Computed values

[PBE] theta-Al2Cu (I4/mcm): electronic density of states near the Fermi level (within about 0.2 eV) = 0.341 states/eV per atom
[rigid-ion Morse (force field)] ilmenite-type TiCoO3, (0001) facet, 14.0 Å film: specific surface energy = 0.98 J/m2
[PBE+D3(BJ)] SnGeS2Se2 (Cm), atomically thin sheet, 2 layers (remark: doubtful: the gap is so narrow that the bands may be inverted): CBM effective mass = 0.32 m₀
[r2SCAN+rVV10] H2NiO2 (P-3m1), atomically thin sheet, 2 layers: valence band maximum below the vacuum level = 2.83 eV